First-principles data

PBEsol on HSE06 geometries run on ZnGaInO₄ [P2/m, monoclinic], Re_Ga, Ga and Zn ordered in rows, charge +3, spin 1/2, about Cs symmetry, nucleus: In with 6 O at 2.14 to 2.38 Å, 3.74 Å from the atom with the most spin finished: e²Qq/h of ¹¹⁵In = 227 MHz, spin-up minus spin-down electron count in the atom's Voronoi cell = 0.007 electrons
transition-state theory on PBE0-D3(BJ) run on gas-phase reaction Ti(NMe2)(OMe)3 → TiH(OMe)3 + MeN=CH2 (remark: not checked against measurements; the saddle lies below the separated products) finished: log10 of the high-pressure-limit unimolecular rate constant k∞ in s⁻¹ at 200 °C = -9.3, log10 of the high-pressure-limit unimolecular rate constant k∞ in s⁻¹ at 300 °C = -5.4, log10 of the high-pressure-limit unimolecular rate constant k∞ in s⁻¹ at 400 °C = -2.6
DFT (PBEsol) run on Rh [Fm-3m], Zr on Rh's site (remark: this method missed its lab check) finished: relaxation volume = 5.9 Å³, strain derivative of the formation energy under tensile biaxial strain in the (111) plane = -162 meV/%, ∂E_form/∂ε for [100] uniaxial loading with free lateral relaxation, tensile strain positive = -43 meV/%
CCSD(T)//ωB97X-D3(BJ) run on gas-phase dissociative electron attachment e⁻ + Ru(allyl)(CO) → Ru(allyl)⁻ + CO (remark: not checked against measurements; some of this molecule's thresholds have a large triples correction; a ground state's spin is unsure; lacks the spin-orbit correction) finished: thermochemical onset at 0 K = 1.64 eV
binary-encounter-Bethe (BEB) theory on Hartree-Fock orbitals with an ωB97M-V threshold run on gaseous SeCl4, name: selenium tetrachloride (remark: not checked against measurements) finished: total ionisation cross section σ_ion for 100 eV electrons = 14.9 Å², total ionisation cross section σ_ion for 200 eV electrons = 11.5 Å², total ionisation cross section σ_ion for 500 eV electrons = 6.59 Å², total ionisation cross section σ_ion for 1000 eV electrons = 3.95 Å²
r2SCAN-D4//ωB97X-D3(BJ) (ωB97X-V for some structures) run on gas-phase ligand exchange Ru(acac)2(CO)2 + SiH2Cl2 → Ru(acac)Cl(CO)2 + SiH2ClOC(CH3)(CHC(CH3)(O)), acac: acetylacetonate (remark: not checked against measurements) finished: ΔH‡ (298 K, singlet path, vs. separated reactants) = 91.0 kJ mol⁻¹
ωB97M-V/C-PCM//B3LYP-D4 run on aqueous cleavage of the In-O bond of In(OH)2(H2O)-OZn(OH)(H2O)2 (a cluster model of an oxide of In, Ga, Zn or Sn, such as IGZO or ITO) by acid hydrolysis with H3O⁺, 3 further explicit waters, etchant at 1 mol/L, hydrolysis (remark: this method missed its lab check; the metal has fewer neighbors than in many solids, so may react far more easily than its film; the metal may hold too few waters; ωB97M-V's barriers on metals are below measured ones; forms with a further bridge, which can be much lower, were left out) finished: free energy of activation ΔG_act (25 °C, max. rise from reactants or any prior minimum) = 54.7 kJ mol⁻¹, log10(k_Eyring/s⁻¹) per bond at 25 °C with 1 mol/L etchant = 3.2
r2SCAN+rVV10 run on ZnEt2 adsorbed on hydroxylated monoclinic HfO2(-111), with 2.3 terminal OH, 2.3 bridging OH and 2.3 H2O per nm², coverage 0.76 per nm², intact finished: E_def(surface) = 0.34 eV, E_def(adsorbate) = 0.33 eV, adsorbate-surface interaction energy E_int at the adsorbed geometry = -1.73 eV, nonlocal vdW term of the adsorption energy = -0.53 eV